DFT results

4H-germanium, +5.4% shear strain between [1-100] and [11-20] | r2SCAN meta-GGA | energy relative to the unstrained structure: 11.92 meV per atom | stress in shear: 2.975 GPa
trigonal ZrTiS2Se2 (space group P3m1, No. 156), -1.5% biaxial strain in the (0001) plane | optB88-vdW | energy relative to the unstrained structure: 4.883 meV per atom | average in-plane stress (tensile positive): -2.215 GPa
Ag3CuIn2Sn2 (space group Pm), +0.8% biaxial strain in the (100) plane | PET-OMat-S (machine-learned potential) | energy relative to the unstrained structure: 0.257 meV per atom | average in-plane stress (tensile positive): 0.239 GPa
hexagonal Nb5N6 (space group P6_3/mcm, No. 193), -1% biaxial strain in the (10-10) plane | DFT (PBE) | energy relative to the unstrained structure: 4.026 meV per atom | average in-plane stress (tensile positive): -5.610 GPa
cubic Be2Ge (space group Fm-3m, No. 225), +1.5% biaxial strain in the (110) plane | MACE-MPA-0 (machine-learned potential) | energy relative to the unstrained structure: 3.249 meV per atom | average in-plane stress (tensile positive): 2.659 GPa
Mg4SeTe3 (space group P3m1), -1% biaxial strain in the (0001) plane | SevenNet-l3i5 (machine-learned potential) | energy relative to the unstrained structure: 1.314 meV per atom | average in-plane stress (tensile positive): -0.659 GPa
Li2TaNbO6 (space group R-3), +2.4% biaxial strain in the (0001) plane | DFT-LDA | energy relative to the unstrained structure: 9.140 meV per atom | average in-plane stress (tensile positive): 5.843 GPa
TaNbP4 (space group Cm), +2.4% uniaxial strain along [100] | WC | energy relative to the unstrained structure: 9.749 meV per atom | σ (uniaxial, tension positive): 8.082 GPa